Computed values

According to HSE06 on r2SCAN geometries, an O atom (bonded to 1 In and 2 Ga at 1.84 to 2.17 Å) in InGaZnO₄ (amorphous, low density, 5.53 g/cm³) (defect-free, melt-quenched sample 1) (remark: such values missed their lab check; a learned potential made the glass) has a C_Q(¹⁷O) of 4.63 MHz.